| Crystal | System | Functional | Remark | Result |
|---|---|---|---|---|
| gaseous Mo(CO)4(N2) | name: tetracarbonyl(dinitrogen)molybdenum | PBE0-D3(BJ)//ωB97X-D3(BJ) | - | VIE 8.32 eV |
| gaseous CoCl2(NCMe) | name: (acetonitrile)dichlorocobalt | ωB97M-V//ωB97X-D3(BJ) | not checked against measurements | VIE 9.37 eV; adiabatic ionization energy 9.04 eV; vertical electron affinity (VEA) 1.31 eV; adiabatic electron affinity (anion is a weakly bound complex of fragments) 2.12 eV; VDE of the anionic complex of weakly interacting fragments 3.21 eV |
| gaseous BF(NH2) | name: amidofluoroboron | ωB97M-V//ωB97X-D3(BJ) | not checked against measurements | VIE 8.66 eV; adiabatic ionization energy 7.04 eV; vertical electron affinity (VEA) 0.20 eV; electron affinity E(optimized neutral) − E(optimized anion) 0.49 eV; first VDE of the corresponding monoanion 0.78 eV |
| gaseous C6HF5 | name: pentafluorobenzene | PBE0-D3(BJ)//ωB97X-D3(BJ) | - | VIE 9.70 eV; adiabatic ionization energy 9.30 eV |
| gaseous Ge(O)H | name: hydridooxogermanium | PBE0-D3(BJ)//ωB97X-D3(BJ) | not checked against measurements | VIE 9.85 eV; ionization energy (adiabatic, cation rearranged) 5.66 eV; vertical electron affinity (VEA) 1.89 eV; electron affinity E(optimized neutral) − E(optimized anion) 2.07 eV; first VDE of the corresponding monoanion 2.12 eV |
| gaseous Si(NHtBu) | name: (tert-butylamido)silicon | r²SCAN-D4//ωB97X-D3(BJ) | not checked against measurements | VIE 6.54 eV; adiabatic ionization energy 6.38 eV |
| gaseous HfH(NMe2)3 | name: tris(dimethylamido)hydridohafnium | PBE0-D3(BJ)//ωB97X-D3(BJ) | not checked against measurements | VIE 7.62 eV; adiabatic ionization energy 7.12 eV |
| gaseous (SiMeCl2)2 | name: 1,1,2,2-tetrachloro-1,2-dimethyldisilane | ωB97M-V//ωB97X-D3(BJ) | - | VIE 9.80 eV; adiabatic ionization energy 9.08 eV; electron affinity E(optimized neutral) − E(optimized anion) 0.54 eV |
| gaseous GeClBr2 | name: dibromochlorogermyl radical | ωB97M-V//ωB97X-D3(BJ) | not checked against measurements | VIE 9.27 eV; adiabatic ionization energy 8.24 eV; vertical electron affinity (VEA) 2.98 eV; electron affinity E(optimized neutral) − E(optimized anion) 3.87 eV; first VDE of the corresponding monoanion 4.41 eV |
| gaseous CrO2(OH) | name: hydroxodioxochromium | ωB97M-V//ωB97X-D3(BJ) | not checked against measurements; unsure, as CCSD(T) disagrees; the double hybrid and the other functionals disagree | VIE 10.79 eV; adiabatic ionization energy 10.44 eV |
| gaseous NHMe | name: methylaminyl radical | r²SCAN-D4//ωB97X-D3(BJ) | not checked against measurements | VIE 10.35 eV; ionization energy (adiabatic, cation rearranged) 6.19 eV; vertical electron affinity (VEA) 0.10 eV; first VDE of the corresponding monoanion 0.28 eV |
| gaseous AgCl | name: silver monochloride | PBE0-D3(BJ)//ωB97X-D3(BJ) | - | VIE 9.94 eV |
| gaseous CF3SH | name: trifluoromethanethiol | CCSD(T)//ωB97X-D3(BJ) | - | VIE 11.00 eV; adiabatic ionization energy 10.69 eV |
| gaseous TiCl(NMe2) | name: chloro(dimethylamido)titanium | B2GP-PLYP-D3(BJ)//ωB97X-D3(BJ) | not checked against measurements | VIE 6.81 eV; adiabatic ionization energy 6.60 eV |
| gaseous Mo(allyl)(CO) | name: (allyl)(carbonyl)molybdenum | B2GP-PLYP-D3(BJ)//ωB97X-D3(BJ) | not checked against measurements; a ground state's spin is unsure; spin-contaminated | VIE 6.83 eV; adiabatic ionization energy 6.66 eV; vertical electron affinity (VEA) 0.84 eV; electron affinity E(optimized neutral) − E(optimized anion) 0.91 eV; first VDE of the corresponding monoanion 0.89 eV |
| gaseous Ti(OH)3 | name: trihydroxotitanium | B2GP-PLYP-D3(BJ)//ωB97X-D3(BJ) | not checked against measurements | VIE 7.52 eV; adiabatic ionization energy 7.28 eV; electron affinity E(optimized neutral) − E(optimized anion) 0.18 eV; first VDE of the corresponding monoanion 0.93 eV |
| gaseous Ni(OAc)2 | name: bis(acetato)nickel | PBE0-D3(BJ)//ωB97X-D3(BJ) | not checked against measurements; a ground state's spin is unsure | VIE 9.82 eV; adiabatic ionization energy 8.81 eV; vertical electron affinity (VEA) 0.65 eV; electron affinity E(optimized neutral) − E(optimized anion) 1.50 eV |
| gaseous InCl2 | name: indium dichloride | B2GP-PLYP-D3(BJ)//ωB97X-D3(BJ) | not checked against measurements | VIE 9.12 eV; adiabatic ionization energy 8.13 eV; vertical electron affinity (VEA) 2.74 eV; electron affinity E(optimized neutral) − E(optimized anion) 3.34 eV; first VDE of the corresponding monoanion 3.76 eV |
| gaseous ScCl3(PH3) | name: trichloro(phosphine)scandium | ωB97M-V//ωB97X-D3(BJ) | not checked against measurements | VIE 11.08 eV; adiabatic ionization energy 10.02 eV; vertical electron affinity (VEA) 0.46 eV; electron affinity E(optimized neutral) − E(optimized anion) 1.17 eV; first VDE of the corresponding monoanion 1.68 eV |
| gaseous TaF4(OH) | name: tetrafluoro(hydroxo)tantalum | ωB97M-V//ωB97X-D3(BJ) | not checked against measurements | VIE 13.72 eV; adiabatic ionization energy 11.53 eV; vertical electron affinity (VEA) 0.27 eV; electron affinity E(optimized neutral) − E(optimized anion) 0.97 eV; first VDE of the corresponding monoanion 2.18 eV |
| gaseous Te(iPr)Cl | name: chloro(isopropyl)tellurium | r²SCAN-D4//ωB97X-D3(BJ) | not checked against measurements | VIE 7.99 eV; adiabatic ionization energy 7.93 eV; vertical electron affinity (VEA) 0.48 eV; electron affinity E(optimized neutral) − E(optimized anion) 1.61 eV; first VDE of the corresponding monoanion 2.54 eV |
| gaseous GaMe(OSiMe3) | name: methyl(trimethylsiloxo)gallium | ωB97M-V//ωB97X-D3(BJ) | not checked against measurements | VIE 7.53 eV; adiabatic ionization energy 6.29 eV; vertical electron affinity (VEA) 1.11 eV; electron affinity E(optimized neutral) − E(optimized anion) 1.62 eV; first VDE of the corresponding monoanion 1.97 eV |
| gaseous AlMe(AsH3) | name: (arsine)(methyl)aluminium | B2GP-PLYP-D3(BJ)//ωB97X-D3(BJ) | not checked against measurements | VIE 7.11 eV; adiabatic ionization energy 6.65 eV |
| gaseous Cr(OH)2 | name: dihydroxochromium | ωB97M-V//ωB97X-D3(BJ) | not checked against measurements | VIE 8.56 eV; adiabatic ionization energy 8.10 eV; electron affinity E(optimized neutral) − E(optimized anion) 0.83 eV; first VDE of the corresponding monoanion 1.23 eV |
| gaseous Mg(thd) | name: (2,2,6,6-tetramethyl-3,5-heptanedionato)magnesium | B2GP-PLYP-D3(BJ)//ωB97X-D3(BJ) | not checked against measurements | VIE 6.19 eV; adiabatic ionization energy 5.87 eV; vertical electron affinity (VEA) 0.39 eV; electron affinity E(optimized neutral) − E(optimized anion) 0.55 eV; first VDE of the corresponding monoanion 0.75 eV |
| gaseous SeCl2 | name: selenium dichloride | PBE0-D3(BJ)//ωB97X-D3(BJ) | not checked against measurements | VIE 9.23 eV; adiabatic ionization energy 9.13 eV; vertical electron affinity (VEA) 0.80 eV; first VDE of the corresponding monoanion 3.62 eV |
| gaseous Mo(NtBu)F | name: (tert-butylimido)fluoromolybdenum | ωB97M-V//ωB97X-D3(BJ) | not checked against measurements | VIE 7.75 eV; adiabatic ionization energy 7.46 eV; vertical electron affinity (VEA) 1.13 eV; electron affinity E(optimized neutral) − E(optimized anion) 1.22 eV; first VDE of the corresponding monoanion 1.24 eV |
| gaseous FeBr2 | name: iron dibromide | ωB97M-V//ωB97X-D3(BJ) | not checked against measurements | VIE 10.20 eV; adiabatic ionization energy 10.03 eV; vertical electron affinity (VEA) 2.25 eV; electron affinity E(optimized neutral) − E(optimized anion) 2.27 eV; first VDE of the corresponding monoanion 2.32 eV |
| gaseous ClF5 | name: chlorine pentafluoride | r²SCAN-D4//ωB97X-D3(BJ) | not checked against measurements | VIE 12.99 eV; adiabatic ionization energy 12.47 eV; vertical electron affinity (VEA) 1.15 eV; electron affinity E(optimized neutral) − E(optimized anion) 4.26 eV; first VDE of the corresponding monoanion 5.70 eV |
| gaseous IrO3 | name: iridium trioxide | r²SCAN-D4//ωB97X-D3(BJ) | not checked against measurements; the double hybrid and the other functionals disagree | VIE 10.63 eV; adiabatic ionization energy 10.51 eV; first VDE of the corresponding monoanion 3.25 eV |
| gaseous Ru(C4H6)(CO)2 | name: (butadiene)dicarbonylruthenium | B2GP-PLYP-D3(BJ)//ωB97X-D3(BJ) | not checked against measurements | VIE 8.35 eV; adiabatic ionization energy 7.42 eV; vertical electron affinity (VEA) 0.98 eV; electron affinity E(optimized neutral) − E(optimized anion) 1.32 eV; first VDE of the corresponding monoanion 1.55 eV |
| gaseous Hf(NMe2)(OH)3 | name: (dimethylamido)trihydroxohafnium | B2GP-PLYP-D3(BJ)//ωB97X-D3(BJ) | not checked against measurements | VIE 8.01 eV; adiabatic ionization energy 7.44 eV |